GaN(10-10), with one F on each top Ga and one H on each top N, band of the antisymmetric Ga-N stretch of NH bonded to three Ga (11 modes per cell), 1.0 nm² cell; r²SCAN+rVV10; mean length of the bonds involved in the stretch 1.942 Å; bond-parallel Cartesian force constant k$_∥$ between the two bonded atoms 9.1 eV/Å²
polar Pca2₁ ZrO$_2$ with cation-site fractions of 6.25% Mg and 12.5% Ta, stress-free, one quasi-random Zr26Ta4Mg2O64 cell; DFT (PBEsol); mean static relative permittivity at constant strain 27.0; ε$_a$ at fixed strain (static, long axis) 23.1; b-axis static k value at fixed strain 29.8; low-frequency dielectric constant along [001], the polar axis, at constant strain 28.3
zinc(II) sulfide (space group F$\bar{4}$3m), substitutional Li on the Zn site at the S-core 30° Shockley partial, Burgers vector 1/6⟨112⟩, line along ⟨110⟩, glide plane (111), core structure: glide set, unreconstructed, one defect per 15.2 Å of line; r2SCAN meta-GGA (remark: this method missed its lab check in Si; the clean core has a lower form, which was corrected for; includes the potential of a charged line, which depends on the cell); defect–dislocation binding energy for q = -1, positive for attraction -0.17 eV
H$_2$O on CO-precovered Mo(110) (12.5 CO/nm²), 1.12 nm² cell; rev-vdW-DF2 (remark: this method missed its lab check on clean surfaces); energy of adsorption (negative = exothermic) -0.50 eV; ΔΔE_ads vs. clean surface (positive = weaker binding) 0.18 eV
theta-tantalum(III) nitride (space group P$\bar{6}$m2), complex of a Re substitutional on Ta and a Ta vacancy, in the lowest form on its migration path; RPBE (remark: a rival form or path lies close; not checked against measurements); algebraically smallest eigenvalue of P$_{ij}$, the elastic dipole tensor (positive if the crystal expands) -23.3 eV; median of the three elastic dipole tensor eigenvalues (positive when the crystal tends to expand) -9.6 eV; maximum eigenvalue of the elastic dipole tensor P$_{ij}$ (positive = expansive) -6.3 eV
bixbyite indium sesquioxide (space group Ia$\bar{3}$), complex of a Mg substitutional on In and a N substitutional on O, in its lowest form at each charge; r2SCAN meta-GGA (remark: the pair may not be bound; the supercell may bias an open shell's anisotropy; not checked against measurements); biaxial strain coefficient of the defect formation energy ((001) plane, tensile positive), lowest value over all orientations, charge state -1, Fermi energy at the valence-band edge 3 meV/%; upper bound over defect orientations of the formation energy change per unit tensile biaxial strain in the (001) plane, charge -1, Fermi level at VBM 31 meV/%; minimum ∂E$_{form}$/∂ε over orientations, uniaxial tension along [110] with lateral relaxation, charge state -1, Fermi level at E$_v$ -3 meV/%; max ∂E$_{form}$/∂ε for [110] uniaxial stress, tension positive, maximum taken over orientations, charge state q = -1, ε$_F$ = VBM 11 meV/%
ordered Hf$_{0.5}$Zr$_{0.5}$O$_2$ (space group Pc), complex of a La substitutional on Hf and an O vacancy, polar orthorhombic phase, Hf and Zr in alternate (001) planes, charge -2, spin 1/2, on the O site with 2 Hf and 1 Zr at a mean 2.11 Å, about C1 symmetry, nucleus: La with 7 O at 2.33 to 2.89 Å, part of the defect, 3.53 Å from the atom with the most spin; PBEsol on HSE06 geometries; net unpaired spin inside the atomic Voronoi polyhedron 0.112 electrons
a-SiO$_2$ with 4.1 surface OH sites per nm², band of the antisymmetric Si-O stretch of O bonded to two Si (one mode per cell) at the reacting site after the step O-H* + SiMe3(OEt) → O-SiMe2(OEt)* + CH4, 1.5 nm² cell; r²SCAN+rVV10 (remark: such values missed their lab check in r2SCAN+rVV10; one small patch, and a learned potential made the glass; the product may have lower forms); harmonic vibrational wavenumber ν̃ 1120 cm⁻¹; harmonic freq. (deuterated, H → D) 1124 cm⁻¹
amorphous GeO2, reaction Ge-O + HCl → Ge-Cl + H-O of one molecule with one Ge-O bond, at one 1.74 Å bond picked for a low product, with the attacked Ge bonded to 4 O, and the leaving O to 2 Ge at an angle of 136° to the bond; PBE0-D3(BJ) on r²SCAN+rVV10 geometries (remark: not checked against measurements; a learned potential made the glass); energy of the pre-reaction complex relative to the gas-phase molecule and the bare glass -0.44 eV
Rh(cyclo[CH$_2$CH$_2$CHCHCH$_2$CHCHCH])Cp on the Rh(100) surface; RPBE//rev-vdW-DF2 (remark: the same calculation in rev-vdW-DF2 missed its lab check; an adsorbate's ring lies on the surface, and has nearly left its metal); formation energy (reference species: Rh(s), CH$_4$(g), H$_2$(g)) 15.70 eV
oxidation reaction of SiH$_2$(OH)-GeH$_3$ (cluster representation of SiGe) at its Si–Ge bond with the aqueous H$_2$O$_2$/F⁻ system, 3 further explicit waters, etchant at 1 mol/L, its parts already together, an alternative to the lowest path found, multistep oxidation; PBE0-D3(BJ)/SMD//B3LYP-D4 (remark: this method missed its lab check; ωB97M-V's barriers for Ge and SiGe are far above those from measured etch rates); Gibbs free energy of activation ΔG‡ at 25 °C for the greatest climb from the reactants or any previously reached minimum 66.6 kJ/mol
individual platinum atom adsorbed on Si(111) whose outermost atoms are each terminated by one fluorine atom; transition-state theory on rev-vdW-DF2 with r²SCAN+rVV10's prefactor (remark: the same calculation in r2SCAN+rVV10 missed its lab check on barriers; the adatom is metastable, as it's lower once it enters or rearranges the surface; it lies within the top layers, so is no ordinary adatom; the saddle lies beneath the surface; an idealized termination); jump rate per path along the easiest diffusion direction at 25 °C 200000 s⁻¹; jump rate per path along the easiest diffusion direction at 100 °C 5.3e+06 s⁻¹; jump rate per path along the easiest diffusion direction at 250 °C 2.2e+08 s⁻¹; jump rate per path along the easiest diffusion direction at 400 °C 1.8e+09 s⁻¹
tantalum diboride (space group P6/mmm), In substitutional on Ta; PBEsol on r²SCAN geometries (remark: not checked against measurements); solution energy of In relative to bulk In and bulk Ta 5.54 eV
reaction Ru(CH2CHCHCH2)(PhEt)* → Ru(PhEt)* + CH2CHCHCH2* on Ru(0001) precovered with 7.5 NH per nm², 1.59 nm² cell, PhEt: ethylbenzene; rev-vdW-DF2 (remark: this method missed its lab check on clean surfaces' barriers; the layer has a lower arrangement that the search missed; the barrier may be far too high, as the path may not begin at the reactant's lowest pose; a lower path may have been missed; only an estimate, as no saddle converged); saddle-point energy with respect to the gaseous reactant 0.27 eV
oxidative addition RhH(CO)$_3$(g) + SiHCl$_3$(g) → RhH$_2$(SiCl$_3$)(CO)$_3$(g); CCSD(T)//ωB97X-D3(BJ) (remark: the same calculation in ωB97M-V missed its lab check on activation energies; its basis overbinds saddles with such heavy atoms, so the barrier is probably too low); enthalpy of activation at 298 K (singlet pathway, from separated reactants) -15.4 kJ/mol
interstitial B near the interface of Si4O5N2 on Si(001), 0.5 Å into the amorphous Si4O5N2 from interface 2, bonded to 1 O + 2 Si at charge +1, bonded to 1 N + 1 O + 1 Si at charge -1, Fermi level at the VBM of Si, against α-rhombohedral B; r2SCAN meta-GGA (remark: one site in one model; its depth differs with its charge; not checked against measurements); defect formation energy in charge state +1 1.57 eV
Ni monomer on Mg(0001); RPBE (remark: the same calculation in r2SCAN+rVV10 missed its lab check on barriers; the adatom is metastable, as it's lower once it enters or rearranges the surface); minimum activation energy for surface diffusion by hopping 0.064 eV
splitting of CH$_3$CH(CH$_3$)NCHCH* into CH$_3$CH(CH$_3$)N* and C$_2$H$_2$* on the Ni$_2$Al$_3$(10$\bar{1}$1) surface with aluminum as the outermost layer; harmonic transition-state theory on rev-vdW-DF2 (remark: this method missed its lab check on barriers); log10 of the rate constant of the forward reaction in s⁻¹ at 200 °C 0.1; log10 of the rate constant of the forward reaction in s⁻¹ at 300 °C 2.4; log10 of the rate constant of the forward reaction in s⁻¹ at 400 °C 3.9; log₁₀(k_−1/s⁻¹), reverse step, per site with θ = 1 for each reacting adsorbate, T = 300 °C -3.1
baddeleyite-type hafnium dioxide, complex of a W substitutional on Hf and a Hf vacancy, charge -3, spin 1/2, about C1 symmetry, nucleus: Hf with 7 O at 2.06 to 2.25 Å, 3.48 Å from the atom with the most spin; HSE06 hybrid DFT; net unpaired spin inside the atomic Voronoi polyhedron 0.002 electrons; d-projected spin magnetization within the atom's PAW sphere 0.002 electrons
beta-gallia (space group C2/m), complex of a Hf substitutional on Ga and a Li substitutional on Ga, charge 0, spin 1/2, on the Ga site with 6 O at a mean 2.00 Å and the Ga site with 6 O at a mean 2.00 Å, about C1 symmetry, nucleus: O with 2 Ga at 1.80 to 1.81 Å and 1 Li at 1.98 Å, 2.91 Å from the atom with the most spin; HSE06 hybrid DFT; p-projected spin magnetization within the atom's PAW sphere 0.029 electrons
MoSi2 (space group I4/mmm), Pd migration by the vacancy mechanism, on Mo's site, paired with a vacancy of Mo; RPBE on r²SCAN geometries (remark: the same calculation in r2SCAN missed its lab check; may not be converged with the cell's size; an upper bound); Q at fixed vacancy concentration 5.54 eV
interstitial H near SiO$_2$-covered polar faces of GaN, 1.8 Å into the amorphous SiO2 from interface 1, the Ga face, (0001), of GaN against SiO2, bonded to 1 O at charge +1, bonded to 1 Si at charge -1; TASK (remark: one site in one model; a metastable level in HSE06; includes a wider rearrangement of the stack; the H stays a proton, with its electrons on the stack's own atoms; its depth differs with its charge; the same calculation in HSE06 missed its lab check); trap energy E$_T$ − E$_V$ for the +1/0 transition, with respect to the GaN valence band 2.91 eV
TiB2 (space group P6/mmm), C trapped at a vacancy of Ti, C next to 3 B, host B displaced off the lattice sites; r2SCAN meta-GGA (remark: not checked against measurements); binding energy of interstitial carbon to the vacancy excluding ZPE (positive for attraction) 3.51 eV; ZPE-corrected binding energy of interstitial carbon to the vacancy (positive for attraction) 3.55 eV
clean aluminum (111) surface, ordered monolayer of the alcohol C10H5F17O (R-OH → RO* + ½ H2, R = 1H,1H,2H,2H-perfluorodecyl), 3.63 molecules per nm², 1 per cell; rev-vdW-DF2 (remark: not checked against measurements); Φ$_{bare}$ 4.27 eV
Ga_As near the HfO$_2$/GaAs(110) interface, 5.2 Å into the GaAs from interface 1, the upper (110) face of GaAs against HfO2, at a site bonded to 4 Ga; HISS (remark: one site in one model; shallow levels aren't counted); equilibrium trap charge state with the Fermi level at E$_v$ of GaAs 1 e; q(E$_F$ = E$_{CBM}$), GaAs -2 e
amorphous In-Ga-Zn-O (In:Ga:Zn = 3:1:1), O atom (bonded to 1 In, 1 Ga and 1 Zn at 1.88 to 2.10 Å), defect-free, quenched sample 8; HSE06 on r²SCAN geometries (remark: such values missed their lab check; a learned potential made the glass); ¹⁷O quadrupolar coupling constant C_Q 3.51 MHz
polar Pca2₁ phase of Hf$_{0.5}$Zr$_{0.5}$O$_2$ with 12.5 cat.% Y and compensating vacancies on 3.12% of O sites, clamped to the polar phase's (001) plane at +2% biaxial strain, in its own lowest orientation, one quasi-random Hf14Zr14Y4O62 cell; DFT-LDA (remark: not checked against measurements); relative energy (polar Pca2_1 film = 0) -15.2 meV per formula unit
tungsten mononitride (space group Pm$\bar{3}$m), solute Pt atoms, rich limits set by the pure elements or spontaneous vacancies, ignoring other compounds; r2SCAN meta-GGA (remark: not checked against measurements); activation energy for interstitial diffusion at equilibrium under W-rich conditions, referenced to the most stable site 4.73 eV; activation energy for interstitial diffusion at equilibrium under N-rich conditions, referenced to the most stable site 5.68 eV
cubic Y2O3 (space group Ia-3), Cu on Y's site, charge 0, spin 1, on the Y site with 6 O at a mean 2.28 Å, about S6 symmetry, nucleus: Y with 6 O at 2.25 to 2.32 Å, 3.44 Å from the atom with the most spin, mean of 6 alike; DD-PBE0 on HSE06 geometries (remark: hardly checked against measurements for such a metal; the isotropic part lacks core polarization); A$_{iso}$(⁸⁹Y) 1.13 MHz; anisotropic ⁸⁹Y hyperfine parameter b (A∥ = a + 2b) -0.13 MHz
the gas-phase dissociative ionization e⁻ + WMe5 → WMe4 + CH3⁺ + 2 e⁻; CCSD(T)//ωB97X-D3(BJ) (remark: not checked against measurements); E$_{th}$ (thermochemical, 0 K) 11.60 eV
aqueous etch step in which water breaks the Si-O bond of the Al-silicate cluster Si(OH)$_3$-OAl(OH)$_2$(H$_2$O) with the aid of H$_3$PO$_4$, 3 further explicit waters, etchant at 1 mol/L, associative path; LC-ωPBE-D3(BJ)/SMD//B3LYP-D4 (remark: this method missed its lab check; the metal has fewer neighbors than in many solids, so may react far more easily than its film; the metal may hold too few waters; forms with a further bridge, which can be much lower, were left out); per-bond log10 TST rate (rate in s⁻¹) for 1 M etchant at T = 25 °C -1.3
CH$_3$Br* → CH$_3$* + Br* on the Al-terminated D0₂₃ ZrAl$_3$(110) surface; r²SCAN+rVV10//rev-vdW-DF2 (remark: the same calculation in rev-vdW-DF2 missed its lab check); E$_{TS}$ − E$_{IS}$, with the adsorbed reactant as initial state 0.15 eV; saddle-point energy with respect to the gaseous reactant -0.29 eV